We ran r²SCAN on the (001) surface of In2AuSb2 (P2/c) (thickness t = 8.6 Å) and found that its density of states within about 0.2 eV of the Fermi level is 0.342 states/eV per atom. When the (001) surface of NaTl (Fd-3m) (15.0 Å film) is calculated with GGA-PBEsol (remark: doubtful), the density of states within about 0.2 eV of the Fermi level is 0.471 states/eV per atom. We ran DFT-LDA on a slab cut parallel to the (0001) plane of In3Ag2 (around 12 Å in thickness) (remark: doubtful) and found that its density of states within about 0.2 eV of the Fermi level is 0.509 states/eV per atom. We ran PW91 on the (110) surface of bcc Au (thickness t = 9.2 Å) and found that its density of states within about 0.2 eV of the Fermi level is 0.305 states/eV per atom. When the (100) surface of Cu2Pt (C2/m) (thickness t = 15.8 Å) is calculated with GGA-PBE, the density of states within about 0.2 eV of the Fermi level is 0.507 states/eV per atom. We ran PBE+SOC on the (001) surface of rock-salt HfC (Fm-3m) (thickness t = 18.6 Å) and found that its density of states within about 0.2 eV of the Fermi level is 0.126 states/eV per atom. When the (110) surface of Fe3Sn (Fm-3m) (4.2 Å film) is calculated with GGA-PBEsol, the density of states within about 0.2 eV of the Fermi level is 0.896 states/eV per atom, the spin polarisation near the Fermi level is -27.39 % and the largest spin moment on one atom is 2.412 μB. We ran AM05 on CsCl-type FeV and found that its density of states within about 0.2 eV of the Fermi level is 1.347 states/eV per atom, its mean Fermi velocity is 2.736 10⁵ m/s, its spin polarisation near the Fermi level is 60.78 % and its largest spin moment on one atom is 0.908 μB. Experiment gives it an ordered moment of 0.9 μB (for Fe, ordered alloy, sublattice average, slight atomic disorder, neutron diffraction). When Ti4CN (I-4m2) is calculated with GGA-PBEsol, the density of states within about 0.2 eV of the Fermi level is 0.526 states/eV per atom. We ran DFT-LDA on a two-dimensional (2D) nanosheet of SbTaSe4 (Cm) (1L nanosheet) and found that its density of states within about 0.2 eV of the Fermi level is 0.284 states/eV per atom. When the (11-20) surface of MoZr3N4 (P-6m2) (thickness t = 6.2 Å) is calculated with r²SCAN, the density of states within about 0.2 eV of the Fermi level is 0.512 states/eV per atom. We ran r²SCAN on a slab cut parallel to the (101) plane of CuAl2 (about 10 Å thick, with ruthenium in place of the outermost copper) and found that its density of states within about 0.2 eV of the Fermi level is 0.353 states/eV per atom.